Computed values

gas-phase dissociative ionization e⁻ + Mg(NH2)(NEtMe) → Mg(NH2)⁺ + NEtMe + 2 e⁻ | r2SCAN-D4//ωB97X-D3(BJ) (remark: not checked against measurements) | thermochemical threshold energy at 0 K: 9.87 eV
gas-phase dissociative ionization e⁻ + EtSH → CH2SH⁺ + CH3 + 2 e⁻, parent molecule: ethanethiol | ωB97M-V//ωB97X-D3(BJ) (remark: not checked against measurements) | thermochemical threshold energy at 0 K: 11.06 eV
the gas-phase ion-pair formation e⁻ + GeH2(C2H4) → GeH2⁻ + C2H4⁺ + e⁻ | CCSD(T)//ωB97X-D3(BJ) (remark: not checked against measurements) | thermochemical threshold energy at 0 K: 10.11 eV
gas-phase ion-pair formation e⁻ + GaCl2(dmae) → GaCl2⁻ + dmae⁺ (rearranged) + e⁻, dmae: 2-dimethylaminoethoxo | B2GP-PLYP-D3(BJ)//ωB97X-D3(BJ) (remark: not checked against measurements) | thermochemical threshold energy at 0 K: 6.71 eV
gas-phase ion-pair dissociation e⁻ + SnF2(NH2) → SnF(NH2)⁺ + F⁻ + e⁻ | ωB97M-V//ωB97X-D3(BJ) (remark: not checked against measurements) | thermochemical threshold energy at 0 K: 8.64 eV
Cl⁻ production by DEA to gas-phase YCl2(SH) with YCl(SH) as the neutral fragment | ωB97M-V//ωB97X-D3(BJ) (remark: not checked against measurements) | thermochemical threshold energy at 0 K: 1.83 eV
dissociative electron ionisation of isolated WF2(NH2) (products: WF2, NH2⁺, 2 e⁻) | r2SCAN-D4//ωB97X-D3(BJ) (remark: not checked against measurements; a ground state's spin is unsure) | thermochemical threshold energy at 0 K: 15.23 eV
gas-phase dissociative electron attachment e⁻ + Mg(NH2)(OiPr) → Mg(NH2)⁻ + OiPr | r2SCAN-D4//ωB97X-D3(BJ) (remark: not checked against measurements) | thermochemical threshold energy at 0 K: 2.98 eV
gas-phase dissociative electron attachment e⁻ + SnMe3(GeH3) → SnMe3⁻ + GeH3 | r2SCAN-D4//ωB97X-D3(BJ) (remark: not checked against measurements) | thermochemical threshold energy at 0 K: 1.13 eV
gas-phase dissociative ionization e⁻ + BH2(OMe) → BH2⁺ + OCH3 + 2 e⁻ | CCSD(T)//ωB97X-D3(BJ) (remark: not checked against measurements) | thermochemical threshold energy at 0 K: 14.24 eV
dissociative electron ionisation of isolated GaF3(CO) (products: GaF3, CO⁺, 2 e⁻) | PBE0-D3(BJ)//ωB97X-D3(BJ) (remark: not checked against measurements) | thermochemical threshold energy at 0 K: 14.50 eV
I⁺ + Mo + 2e⁻ channel in the electron ionization of gas-phase MoI | ωB97M-V//ωB97X-D3(BJ) (remark: not checked against measurements; includes a large, rough spin-orbit shift) | thermochemical threshold energy at 0 K: 12.90 eV
gas-phase ion-pair dissociation e⁻ + ReOCl2 → ReCl2⁺ + O⁻ + e⁻ | B2GP-PLYP-D3(BJ)//ωB97X-D3(BJ) (remark: not checked against measurements) | thermochemical threshold energy at 0 K: 14.25 eV
the gas-phase dissociative electron attachment e⁻ + Hf(vinyl)Cl3 → HfCl3 + C2H3⁻ | PBE0-D3(BJ)//ωB97X-D3(BJ) (remark: not checked against measurements) | thermochemical threshold energy at 0 K: 3.13 eV
gas-phase electron-impact dissociative ionization e + AlCl(OH2) → AlCl⁺ + H2O + 2e | ωB97M-V//ωB97X-D3(BJ) (remark: not checked against measurements) | thermochemical threshold energy at 0 K: 9.60 eV
gas-phase ion-pair dissociation e⁻ + C5F12 → CF3CF2CF2CF2CF2⁺ + F⁻ + e⁻, parent molecule: perfluoropentane | PBE0-D3(BJ)//ωB97X-D3(BJ) (remark: not checked against measurements) | thermochemical threshold energy at 0 K: 10.78 eV